According to r2SCAN, antipolar orthorhombic (Pbca) HfO2 with Sr on 6.25% of the cation sites and W on 6.25% of the cation sites (stress-free, one quasi-random Hf28Sr2W2O64 cell) (remark: not checked against measurements) has a shortest edge length of the pseudo-cubic unit cell of 5.039 angstrom, an intermediate axis length of the pseudocubic unit cell of 5.094 angstrom and a longest edge of the pseudocubic cell of 5.240 angstrom.

According to r2SCAN, Ti-doped t-Hf0.25Zr0.75O2 (P42/nmc, 6.25% Ti on cation sites) (relaxed lattice parameters and positions (zero stress), one Zr23Hf7Ti2O64 SQS, no configurational averaging) (remark: not checked against measurements) has a shortest edge length of the pseudo-cubic unit cell of 5.075 angstrom, an intermediate axis length of the pseudocubic unit cell of 5.077 angstrom and a longest edge of the pseudocubic cell of 5.232 angstrom.

At the PBEsol level, Hf0.5Zr0.5O2:La,H (Pbcn, La cation fraction 3.12%, H anion fraction 1.56%) (relaxed lattice parameters and positions (zero stress), one Zr16Hf15LaO63H SQS, no configurational averaging) (remark: not checked against measurements) shows a shortest edge length of the pseudo-cubic unit cell of 4.978 angstrom, an intermediate axis length of the pseudocubic unit cell of 5.199 angstrom and a longest edge of the pseudocubic cell of 5.671 angstrom.

According to r2SCAN, HfO2 + 6.25 at.% Gd (cation basis), orthorhombic Pbca, antipolar, with 1.56% of O sites empty to balance the dopant charge (εxx = εyy = -2% referred to the polar phase's (001) plane, this phase's own lowest-energy orientation, one SQS realization, Hf30Gd2O63) (remark: not checked against measurements) has a shortest edge length of the pseudo-cubic unit cell of 4.948 angstrom, an intermediate axis length of the pseudocubic unit cell of 5.162 angstrom and a longest edge of the pseudocubic cell of 5.265 angstrom.

According to r2SCAN+rVV10, polar orthorhombic (Pca21) Hf0.5Zr0.5O2 with Ce on 12.5% of the cation sites (clamped to the polar phase's (001) plane at 0% biaxial strain, in its own lowest orientation, one quasi-random Hf14Zr14Ce4O64 cell) (remark: not checked against measurements) has a shortest edge length of the pseudo-cubic unit cell of 5.093 angstrom, an intermediate axis length of the pseudocubic unit cell of 5.123 angstrom and a longest edge of the pseudocubic cell of 5.289 angstrom.

At the r2SCAN level, the P21/c monoclinic phase of ZrO2 with Sn dopants occupying 6.25% of cation sites (εxx = εyy = -2% referred to the polar phase's (001) plane, this phase's own lowest-energy orientation, one SQS realization, Zr30Sn2O64) (remark: not checked against measurements) shows a shortest edge length of the pseudo-cubic unit cell of 4.966 angstrom, an intermediate axis length of the pseudocubic unit cell of 5.191 angstrom and a longest edge of the pseudocubic cell of 5.398 angstrom.

At the r2SCAN level, Mg-doped tetragonal (P42/nmc) HfO2 with Mg on 6.25% of cation sites and compensating vacancies on 3.12% of O sites (εxx = εyy = -2% referred to the polar phase's (001) plane, this phase's own lowest-energy orientation, one SQS realization, Hf30Mg2O62) (remark: not checked against measurements; the tetragonal cell is distorted, and is tetragonal only on average) shows a shortest edge length of the pseudo-cubic unit cell of 4.934 angstrom, an intermediate axis length of the pseudocubic unit cell of 5.116 angstrom and a longest edge of the pseudocubic cell of 5.180 angstrom.

At the r2SCAN level, polar o-HfO2 with 12.5% of the cations replaced by Ce (εxx = εyy = 0% referred to the polar phase's (111) plane, this phase's own lowest-energy orientation, one SQS realization, Hf28Ce4O64) (remark: not checked against measurements) shows a shortest edge length of the pseudo-cubic unit cell of 5.089 angstrom, an intermediate axis length of the pseudocubic unit cell of 5.126 angstrom and a longest edge of the pseudocubic cell of 5.285 angstrom.